rev-vdW-DF2 predicts that H/CoSi(100) (Co/Si termination, Si precoverage 12.8 nm⁻²) (lateral cell area: 1.17 nm²) (remark: the surface itself rearranges) has a net Bader charge on the adsorbate of -0.64 e, a work function change on adsorption of 0.08 eV and a highest harmonic wavenumber of the adsorbate of 2016 cm-1.
PBEsol (partly with r2SCAN force constants) + T-matrix and Boltzmann transport predicts that a F_i center in cubic BN (charge state +1, free-carrier scattering neglected, defect concentration 1 × 10²⁰ cm⁻³) (remark: the same calculation in r2SCAN missed its lab check on dopants that give free carriers; the defect's scattering is probably a little low; from a small supercell, whose images affect the defect strongly) has a reduction of the lattice thermal conductivity at 300 K of 46 % and an added thermal resistivity at 300 K of 0.97 m K/kW.
optB88-vdW//r2SCAN+rVV10 predicts that the reaction C3H9Si* + H2O → C3H10OSi + H* at a full inhibitor layer of (dimethylamino)trimethylsilane (bound by SiMe3(NMe2) + H* → SiC3H9* + C2H7N; 3.0 per nm²) on hydroxylated monoclinic ZrO2(-111), with 4.5 bridging OH per nm² (1.33 nm² cell) (remark: r2SCAN+rVV10 missed its lab check on layers' densities and losses) has a reaction energy (from the separated reactants to the adsorbed products) of -0.24 eV, a reaction energy (from the separated reactants to the separated products) of 0.78 eV and a desorption energy of the gaseous product of 1.03 eV.
PBE0-D3(BJ)/SMD//B3LYP-D4 with no outer waters gives the aqueous conversion of [NbO(C6H5O2)(OH)2(H2O)] (distorted octahedral, singlet, ligand bound by 1 phenolic O and 1 phenolic OH, protonated at coordinated phenolic O) to [NbO(C6H5O2)(OH)2(H2O)2] (octahedral, singlet, ligand bound by 1 phenolic O, protonated at phenolic O) (balanced by liquid water; ligand, in any protonation state: catecholate) (remark: not checked against measurements) a standard Gibbs energy change at 25 °C of 10.3 kJ/mol.
hybrid DFT (HSE06) gives a vacancy of Hf in HfZrO4 (space group Pc) (polar orthorhombic phase, Hf and Zr in alternate (001) planes, charge -1, spin 1/2, about C1 symmetry, nucleus: Hf with 7 O at 2.08 to 2.29 Å, 2.98 Å from the atom with the most spin) (remark: the state is in doubt) a net spin on the atom (in its Voronoi cell) of 0.008 electrons, a net s spin on the atom (in its PAW sphere) of 0.001 electrons, a net p spin on the atom (in its PAW sphere) of 0.002 electrons and a net d spin on the atom (in its PAW sphere) of 0.004 electrons.
DD-PBE0 predicts that interstitial O in amorphous In-Ga-Zn oxide (In:Ga:Zn = 2:1:1) (at a site where it rests at charge 0 as a peroxide ion, with O bonded to In at 2.25 Å, In at 2.27 Å, In at 2.28 Å, and O bonded to In at 2.15 Å, In at 2.59 Å, Fermi level at the conduction band minimum, against ½O2) (remark: a learned potential made the glass; not checked against measurements, and a related check on crystals missed; a single hole may be bound too weakly; one site in one model; a lower form of another sort isn't counted) has a formation energy (charge -1) of -0.26 eV.
HISS predicts that an Ir_i center in alpha-Al2O3 (space group #167) (spin magnetic moments of 0 and 1 μB in charge states +1 and 0, respectively) (remark: one charge is never the lowest (negative U); such values missed their lab check) has a relaxation energy (charge +1, from the geometry of charge 0) of 2.26 eV, a Huang Rhys factor (charge +1, from the geometry of charge 0) of 67, an effective phonon energy (charge +1, along the +1/0 configuration coordinate) of 29 meV, a relaxation energy (charge 0, from the geometry of charge +1) of 2.23 eV, a Huang Rhys factor (charge 0, from the geometry of charge +1) of 77 and an effective phonon energy (charge 0, along the +1/0 configuration coordinate) of 25 meV.
r2SCAN+rVV10 on rescaled r2SCAN geometries predicts that B bound to the Ni vacancy in cubic Al1 Ni3 (space group #221) (remark: not checked against measurements; run without spin, though r2SCAN would give the crystal moments) has a log10 of the vacancies per host atom needed to trap half of the B (100 °C) of -8.1, a log10 of the vacancies per host atom needed to trap half of the B (400 °C) of -5.0 and a log10 of the vacancies per host atom needed to trap half of the B (800 °C) of -3.6.
r2SCAN with HSE06 band edges gives a Nb_Ge center in zinc-blende GeSi (space group #216) (remark: a charge may not be stable; unreliable, as a larger cell changes the relaxation energy greatly) a mean phonon energy (electron capture at charge 0) of 29 meV.
transition-state theory on rev-vdW-DF2//r2SCAN+rVV10 gives the reaction [C6H5O]* + MoO2Cl2 → Cl* + [C6H5O]MoO2Cl at a full inhibitor layer of phenol (bound by phenol → C6H5O* + H*; 1.7 per nm²), less one molecule per cell, on a-Si3N4 with 4.3 NH2/nm² and 4.3 NH/nm² (lateral cell area 1.16 nm², under 10 Pa of gas) (remark: not checked against measurements; its edge-sharing tetrahedra may be unusually reactive; one patch of a glass that a learned potential made; the slab has a lower form; with estimated vibrations) a log10 of the net rate per site in s⁻¹, ignoring competing reactions (250 °C) of -8.4, a log10 of the net rate per site in s⁻¹, ignoring competing reactions (400 °C) of -6.9 and a log10 of the net rate per site in s⁻¹, ignoring competing reactions (550 °C) of -5.9.
r2SCAN+rVV10 gives a surface Mo atom (bonded to 10 Mo, and to N of the adsorbate; 0.1 Å above the adsorbate-free surface's top heavy atom) beside intact adsorbed NF3 on bare Mo(110) (coverage 0.89 per nm²) (remark: at best metastable, as a reacted form is lower) a shortest bond length Mo-Mo of 2.72 Å, a longest bond length Mo-Mo of 3.16 Å and a bond length Mo-N (to the adsorbate) of 2.29 Å.
r2SCAN+rVV10 predicts that atomic S adsorbed on Si(111), with one H on each top Si atom (surface coverage 0.87 /nm²) (remark: at best metastable, as a reacted form is lower in r2SCAN+rVV10; a bond of the surface opens) has a vacuum level shift on adsorption of 0.20 eV and a magnitude of the adsorbate's Hirshfeld spin moment of 0.00 μB.